ScAlN₂ (scandium aluminum nitride) in Cmmm; DFT-PBEsol; formation energy -1.60 eV per atom
Hf-Ti-Al compound HfTiAl₂ in P4/mmm, [001], [110] shear strain component = +1.5%; DFT-PBEsol (remark: without LO-TO splitting); highest zone-center phonon frequency 313 cm⁻¹
ZrAuIn in F-43m, -1.5% biaxial strain in the (111) plane; DFT-r2SCAN; energy relative to the unstrained cell 7.351 meV/atom; mean in-plane stress, positive in tension -3.546 GPa
HfSnSe₃Te in P3m1; MS0 (remark: doubtful: it includes the strain energy of another functional's geometry); formation energy -0.72 eV per atom
MoB₃ (molybdenum triboride) in R-3m; HSE12s; calculated band gap 0.00 eV
Zr-Rh-Ni-Cu compound ZrRhNiCu in Pmmm; SG4; lowest optical phonon at the zone centre (negative if imaginary) 157.2 cm⁻¹
MgCu2SiSeTe3 in Cm, +1.5% biaxial strain in the (001) plane; DFT-PBEsol (remark: without LO-TO splitting); highest zone-center phonon frequency 361 cm⁻¹
KH2I in P21/m; rVV10; volume 27.0 Å³ per atom
Ba₂HfS₂Se₂ in I4/mmm, +2.4% isotropic strain within the (001) plane; DFT-r2SCAN; lowest optical phonon at the zone centre (negative if imaginary) 50.88 cm⁻¹
Al3BN2P2 in P3m1; RPA@r2SCAN; formation energy -0.81 eV per atom
MoZrTa₂Si₂ (molybdenum zirconium tantalum silicide) in Fmm2; vdW-DF3-opt2; formation energy -0.51 eV per atom
Na₂NiZnO₄ (sodium nickel zinc oxide) in P2/m, [100] axis strained by +2.4%, remaining dimensions unchanged; DFT-HSE06; lowest optical phonon at the zone centre (negative if imaginary) 106.1 cm⁻¹